Calculated properties

Crystal  Symmetry  measured  Theory  Remark  Longitudinal speed of sound in a polycrystal [km/s]  Transverse speed of sound in a polycrystal [km/s]  Elastic Debye temperature [K]
Ta2VMo3  R-3m, No. 166  -  PBEsol  -  5.357  2.521  334.4
V2CrCo  P4/mmm, No. 123  -  PBEsol  -  6.708  3.248  478.7
zinc-blende aluminum monophosphide  F-43m, No. 216  Debye temperature 687 K (300 K)  PBEsol+D3(BJ)  -  7.949  4.351  532.3
VCrMnSi  F-43m, No. 216  -  PET-OMat-S (machine-learned potential)  -  7.289  4.182  606.4
alpha-manganous sulfide  Fm-3m, No. 225  Debye temperature 299 K (NaCl type, 298 K, diffraction, X-ray Debye-Waller factors)  PET-OMat-S (machine-learned potential)  -  5.274  3.318  437.3
SrPo  Fm-3m  -  PBEsol  -  2.993  1.726  168.8
RhCo5Ni2  Pmmn, No. 59  -  PBEsol  -  6.326  3.395  509.3
Ca2MgMoO6  Fm-3m  -  r2SCAN  -  8.013  4.576  666.2
Hf4AgPd3Cu4  I4mm  -  r2SCAN  -  4.402  2.163  286.6
B1 calcium monoselenide  -  -  PET-MAD-S 1.6 (machine-learned potential)  -  5.094  3.045  337.6
Ba2SrCaSe3S  Pm, No. 6  -  PBEsol  -  4.206  2.417  256.3
Al2Ga4AsP5  P1, No. 1  -  PET-MAD-S 1.6+D3(BJ) (machine-learned potential)  -  6.151  3.540  427.9
NbCoSi  F-43m, No. 216  -  MACE-MPA-0 (machine-learned potential)  -  6.880  3.591  482.1
Sn5SiN8  R-3m, No. 166  -  PET-OMAD-S+D3(BJ) (machine-learned potential)  -  6.842  3.859  556.5
Ta10W8CoRu  I4/mmm, No. 139  -  PBEsol  -  4.655  2.253  298.1
CoPtCu3  Cm, No. 8  -  r2SCAN  -  4.870  2.431  350.4
BeZnCd2SeTe3  Cm, No. 8  -  PBEsol  -  3.639  1.860  204.8
Fe3Ni7  C2/m, No. 12  -  PBEsol  -  6.322  3.414  515.6
Cs3Ag3AsP  R3m  -  PBEsol  -  2.458  1.214  129.0
LaScGa2  Fm-3m, No. 225  -  PET-OMat-S (machine-learned potential)  -  4.196  2.272  265.1
Ti6V6Mn2Cu  Fmmm, No. 69  -  PBEsol  -  6.077  2.821  395.5
GaAlBAs3  Cm, No. 8  -  PBEsol  -  5.783  3.395  417.3
KSr2RuO5  Immm, No. 71  -  PBEsol  not the ground state  5.363  2.864  387.9
Sb3AsN4O4  P1, No. 1  -  PBEsol  -  3.075  1.686  210.8
Sr3CaO4  Pm-3m  -  rigid-ion Morse (force field)  -  5.530  3.112  407.5
Sn3Si3N8  Imm2, No. 44  -  PBEsol  -  7.992  4.525  679.7
antifluorite dimagnesium germanide  -  Debye temperature 363 K (300 K)  PET-OMat-S (machine-learned potential)  -  5.731  3.482  409.0
half-Heusler HfIrAs  -  -  r2SCAN  -  4.501  2.237  281.0
CaMgAgInSe4  I-4, No. 82  -  PBEsol  -  3.606  1.403  154.8
WMo2Cr  F-43m  -  MACE-MPA-0 (machine-learned potential)  -  6.356  3.141  427.5
TaMo3Rh2Co2  Fmm2  -  r2SCAN  -  5.900  2.986  414.4
NbCoGe  F-43m  -  PBEsol  -  6.391  3.566  479.8